{"compound": "gaseous Si(OtBu)2", "system": "name: bis(tert-butoxo)silicon", "method": "G0W0@ωB97X-D3(BJ)//ωB97X-D3(BJ)", "binding energy of occupied level 1, counted from the highest, with levels of like energy grouped [eV]": 8.7, "binding energy of occupied level 2, counted from the highest, with levels of like energy grouped [eV]": 10.4, "binding energy of occupied level 3, counted from the highest, with levels of like energy grouped [eV]": 10.8, "binding energy of occupied level 4, counted from the highest, with levels of like energy grouped [eV]": 11.2, "binding energy of occupied level 5, counted from the highest, with levels of like energy grouped [eV]": 11.6, "binding energy of occupied level 6, counted from the highest, with levels of like energy grouped [eV]": 12.7}
{"compound": "amorphous In-Zn oxide (In:Zn = 1:3)", "system": "Zn atom (bonded to 4 O; 3.91 Å from the defect) at interstitial H (charge -1; as H on metal; nearest metals Zn at 1.6 Å, Zn at 1.7 Å, Zn at 2.0 Å, Zn at 2.6 Å and Zn at 3.4 Å)", "method": "LAK on r2SCAN geometries", "remark": "such values missed their lab check; a learned potential made the glass; usually not the lowest form at this charge", "⁶⁷Zn quadrupolar coupling constant C_Q [MHz]": 15.1}
{"compound": "an SnS-type monolayer of GeSe", "system": "at +4% biaxial strain, in a form that is relaxed from a start with the two planes slid opposite ways, and the metals close together between the chalcogens, on the polar form's lattice", "method": "DFT (LDA)", "remark": "not checked against measurements; the gap closes, so it's sensitive to the k-mesh", "energy relative to the polar phase [meV per 4-atom cell]": 146.98}
{"compound": "wurtzite GaN", "system": "ruthenium in an interstitial position, charge +1, spin 1/2, about Cs symmetry, nucleus: Ga with 4 N at 1.84 to 2.14 Å and 1 Ru at 2.28 Å, 2.28 Å from the atom with the most spin, mean of 2 alike", "method": "DFT-HSE06", "remark": "this charge is never the stable one; the isotropic part lacks core polarization", "principal value of A(⁶⁹Ga) closest to zero [MHz]": -18.7, "⁶⁹Ga A-tensor eigenvalue of intermediate magnitude [MHz]": -25.7, "largest-magnitude principal value of the ⁶⁹Ga hyperfine tensor [MHz]": -30.7}
{"compound": "V_Ge near the GeO2/Ge(001) interface", "system": "on the Ge side, 5.1 Å from interface 1, site with 4 Ge nearest neighbors, Fermi level at the Ge valence band maximum, Ge reservoir", "method": "DFT-HSE06", "remark": "one site in one model; a nearby site is lower; a lower state of another sort isn't counted; not checked against measurements", "E_form(q = -4) [eV]": 4.98}
{"compound": "pseudomorphic Al0.25Ga0.75N on GaN(0001)", "system": "Ga atom (bonded to 1 H at 1.68 Å and 3 N at 1.91 to 1.93 Å; bonded to the added H; 0.9 Å into the GaN from the interface at the Ga face (0001) of GaN) at an N vacancy with added H (charge 0; 0.9 Å into the GaN from the interface at the Ga face (0001) of GaN) in a stack", "method": "PBEsol ΔSCF on HSE06 geometries", "remark": "atoms' shifts narrowly missed their lab check; one small model of the interface; the alloy is an ordered stand-in", "Ga 2p core-level shift relative to the mean binding energy inside defect-free GaN [eV]": 0.33, "gallium 2p chemical shift excluding final-state screening, referred to the average photoemission line inside the GaN without the defect [eV]": 0.55, "Ga 2p core-level shift due to final-state screening, measured from the interior average of the GaN with the defect absent [eV]": -0.22}
{"compound": "indium zinc oxide (amorphous, 2 In per 1 Zn)", "system": "12 O atoms (those within 4 Å of the defect) at interstitial H (charge -1; as H on metal; nearest metals Zn at 1.8 Å, In at 1.9 Å, Zn at 2.3 Å, Zn at 2.9 Å and In at 3.5 Å)", "method": "DFT-r2SCAN", "remark": "not checked against measurements; a learned potential made the glass; usually not the lowest form at this charge; without the cell's charged background, about 0.2 eV higher per unit of positive charge", "mean initial-state O 1s core-level shift (CLS) in binding energy vs. the same atoms without the defect [eV]": -0.06}
{"compound": "gaseous RuOCl", "system": "name: chlorooxoruthenium", "method": "G0W0@ωB97X-D3(BJ)//ωB97X-D3(BJ)", "remark": "not checked against measurements; a ground state's spin is unsure", "binding energy of occupied level 1, counted from the highest, with levels of like energy grouped [eV]": 9.4, "binding energy of occupied level 2, counted from the highest, with levels of like energy grouped [eV]": 9.7, "binding energy of occupied level 3, counted from the highest, with levels of like energy grouped [eV]": 9.8, "binding energy of occupied level 4, counted from the highest, with levels of like energy grouped [eV]": 10.8, "binding energy of occupied level 5, counted from the highest, with levels of like energy grouped [eV]": 11.1, "binding energy of occupied level 6, counted from the highest, with levels of like energy grouped [eV]": 11.4}
{"compound": "NiCl dissociation (NiCl* → Ni* + Cl*) on NiSi2(111), Si terminated, at a Ni precoverage of 15.6 per nm²", "system": "in-plane cell area 1.15 nm²", "method": "optB88-vdW//rev-vdW-DF2", "remark": "the same calculation in rev-vdW-DF2 missed its lab check on clean surfaces' barriers; the saddle has no imaginary mode on a rigid slab", "activation energy from the adsorbed reactant [eV]": 0.73, "E_a,rev (from separately adsorbed products) [eV]": 0.10}
{"compound": "sapphire (Al2O3)", "system": "arsenic atom occupying an aluminum lattice site, total magnetic moment 1 μB for q = -1 and 0 μB for q = -2", "method": "DD-r2SCAN + one-dimensional multiphonon theory with HSE06 coupling", "remark": "such values missed their lab check badly, and real capture can be far faster", "electron capture cross section by direct multiphonon emission at 300 K for the defect in charge state -1 [cm²]": 1.3e-20}
{"compound": "BaZrO3 (perovskite, 8 f.u. cell, 1 Al in place of Zr, 1 F in place of O)", "system": "stress-free P4 structure, lowest-energy arrangement identified", "method": "HSE06 on r2SCAN+rVV10 geometries", "remark": "not checked against measurements; its symmetry isn't settled", "calculated electronic band gap [eV]": 4.58}
{"compound": "amorphous Ga-Zn oxide (Ga:Zn = 2:1)", "system": "Ga atom (bonded to 4 O; 3.91 Å from the defect) at interstitial H (charge -1; as a hydroxyl; nearest metals Ga at 2.4 Å, Zn at 2.4 Å, Zn at 2.5 Å, Ga at 3.0 Å and Ga at 3.4 Å)", "method": "DFT-r2SCAN", "remark": "such values missed their lab check; a learned potential made the glass; metals trap two of the electrons; includes a lasting rearrangement of the glass", "⁷¹Ga NMR quadrupolar coupling parameter C_Q [MHz]": -13.5, "η (EFG)": 0.85}